Within r2SCAN-D4/SMD//B3LYP-D4, the combined attack of HF(aq) and H3O⁺(aq) that cleaves the Si–N bond in silicon nitride modeled as the cluster Si(NH2)3-NHSi(OH)3 (3 further explicit waters, etchant at 1 mol/L, its parts already together, associative path) (remark: this method missed its lab check) is found to have a Gibbs energy change from the isolated reactants to the fifth transition state (H transfer) at 25 °C of -130.9 kJ/mol, a relative Gibbs energy of intermediate 5 (adduct, 25 °C, separated reactants = 0) of -152.8 kJ/mol and a ΔG_TS7 relative to the separated reactants, Si-N cleavage, 25 °C of -112.4 kJ/mol.